formula, case, functional, internuclear separation R(Al–S) [angstrom]
gaseous Al(SH)⁺, "doublet, cation of: (sulfanyl)aluminium", ωB97X-D3(BJ), 2.142